DFT results

Pb substituting for Cu (site 2 of 2) in Cu2ZnSnS4 (I-4) (1 in 8) was studied in PBE+D3(BJ) (remark: doubtful: it includes the strain energy of another functional's geometry), where its ΔE_sub equals 1.49 eV.

Within r²SCAN, Al substituting for In (5-fold site) in In2S3 (P61) (1 in 12) (remark: doubtful: it includes the strain energy of another functional's geometry) is found to have a ΔE_sub of -1.05 eV.

Within PET-MAD-S 1.6 (machine-learned potential), S substituting for P (next to 2 P) in HgP4 (P21/c) (1 in 24) is found to have a ΔE_sub of 0.32 eV.

Pd_Cu in rhombohedral CuBa2O2Cl (No. 166) (1-in-4 replacement) was studied in MACE-MPA-0 (machine-learned potential), where its ΔE_sub equals 1.21 eV.

Mg_Sn in rock-salt tin antimonide (1-in-16 replacement) was studied in PET-OMAD-S (machine-learned potential), where its ΔE_sub equals -0.18 eV.

Within GGA-PBE, Si_In (site 1 of 2) in trigonal GaInP2 (No. 156) (1-in-8 replacement) (remark: doubtful: it includes the strain energy of another functional's geometry) is found to have a ΔE_sub of 0.77 eV.

Li_Sn in rhombohedral Pb3SnTe4 (No. 160) (1-in-4 replacement) was studied in rev-vdW-DF2 (remark: doubtful: it includes the strain energy of another functional's geometry), where its ΔE_sub equals -0.41 eV.

Within GGA-PBE, Mg substituting for Li in RbLi2H3 (P-3m1) (1 in 8) is found to have a ΔE_sub of 0.90 eV.

Within LDA, In_Cd (site 1 of 3) in trigonal ZnCdSSe (No. 156) (1-in-9 replacement) is found to have a ΔE_sub of 1.05 eV.

Within GGA-PBE, I_Te in trigonal MoTaSe3Te (No. 156) (1-in-4 replacement) (remark: doubtful: it includes the strain energy of another functional's geometry) is found to have a ΔE_sub of -0.46 eV.

Pd_Pt (11-fold site) in trigonal diplatinum silicide (Pt2Si) (No. 157) (1-in-18 replacement) was studied in MACE-MPA-0 (machine-learned potential), where its ΔE_sub equals -0.32 eV.

I_Se (site 3 of 4) in triclinic Bi3Sb3Se4Te5 (No. 1) (1-in-8 replacement) was studied in PBE+D3(BJ), where its ΔE_sub equals 0.13 eV.

Sc_Sr in tetragonal ZnSr2N2 (No. 139) (1-in-10 replacement) was studied in MACE-MPA-0 (machine-learned potential), where its ΔE_sub equals -1.08 eV.

Within PET-MAD-S 1.6 (machine-learned potential), vanadium incorporated on the Nb sublattice in trigonal Nb2TaC3 (No. 164) (1-in-8 replacement) is found to have a ΔE_sub of 0.41 eV.

Ni_Rh in tetragonal Al4CuRh (No. 97) (1-in-4 replacement) was studied in PET-OMat-S (machine-learned potential), where its ΔE_sub equals 0.86 eV.

Within GGA-PBE, Nb_Ti in orthorhombic titanium monosilicide (TiSi) (No. 65) ((100)-oriented, in-plane biaxial strain of +1.2%, 1 of 16 sites doped) (remark: doubtful: it includes the strain energy of another functional's geometry) is found to have a ΔE_sub of 0.42 eV.

Within SevenNet-0 (machine-learned potential), Ge_Al (site 3 of 5) in triclinic Al5GaAs4Sb2 (No. 1) (1-in-10 replacement) is found to have a ΔE_sub of 1.03 eV.

C_N (site 3 of 4) in α-germanium(IV) nitride (1-in-16 replacement) was studied in GGA-PBE, where its ΔE_sub equals 2.17 eV.

O_P (next to 1 Mo, 4 Ta and 1 W) in orthorhombic MoWTa2P4 (No. 38) (1-in-12 replacement) was studied in r²SCAN, where its ΔE_sub equals -0.12 eV.

B_C in niobium indium carbide MAX phase (1-in-8 replacement) was studied in LAK (remark: doubtful: it includes the strain energy of another functional's geometry), where its ΔE_sub equals -0.14 eV.

As_Se in rhombohedral BiSbSeTe2 (No. 160) (1-in-7 replacement) was studied in MACE-MPA-0+D3(BJ) (machine-learned potential), where its ΔE_sub equals 1.01 eV.

Ge_N (site 2 of 5) in trigonal Ga6N5P (No. 156) (1-in-15 replacement) was studied in vdW-DF-C09 (remark: doubtful: it includes the strain energy of another functional's geometry), where its ΔE_sub equals 3.91 eV.

P_S in a sheet of TiHfS2Se2 (1-in-12 replacement) was studied in AM05 (remark: doubtful: it includes the strain energy of another functional's geometry), where its ΔE_sub equals 2.30 eV.

Se substituting for S (next to 5 Zr) in HfZr3Si4S4 (I4mm) (1 in 8) was studied in r²SCAN, where its ΔE_sub equals 0.62 eV.

Within MACE-MPA-0 (machine-learned potential), Cu_Ag (9-fold site) in rhombohedral Ag5O6I (No. 167) (1-in-10 replacement) is found to have a ΔE_sub of 0.04 eV.

Within GGA-PBE, Cl_O (site 1 of 2) in trigonal Ti3O (No. 163) (1-in-12 replacement) is found to have a ΔE_sub of 5.14 eV.

Pb_Ga (2-fold site) in tetragonal Ga5Pd (No. 140) (1-in-20 replacement) was studied in optB88-vdW (remark: doubtful: it includes the strain energy of another functional's geometry), where its ΔE_sub equals 1.29 eV.

Sb_Ge (site 2 of 2) in tetragonal Ge5HfN8 (No. 82) (1-in-10 replacement) was studied in GGA-PBE (remark: doubtful: it includes the strain energy of another functional's geometry), where its ΔE_sub equals 1.98 eV.

N substituting for O (site 1 of 4) in Y2TaNbO8 (C2) (1 in 16) was studied in r2SCAN+rVV10 (remark: doubtful: it includes the strain energy of another functional's geometry), where its ΔE_sub equals 5.38 eV.

As substituting for Se (site 1 of 3) in Ga4TeSe3 (P3m1) (under +2.4% of biaxial strain in the (0001) plane, 1 in 12) was studied in MACE-MPA-0+D3(BJ) (machine-learned potential), where its ΔE_sub equals 1.19 eV.

Within LDA, Ga substituting for In (next to 3 N and 1 P) in In2PN (P3m1) (1 in 18) (remark: doubtful: it includes the strain energy of another functional's geometry) is found to have a ΔE_sub of 0.07 eV.

Pb substituting for In in InGaAsBi (R3m) (1 in 7) was studied in PBE+D3 (remark: doubtful: it includes the strain energy of another functional's geometry), where its ΔE_sub equals 0.81 eV.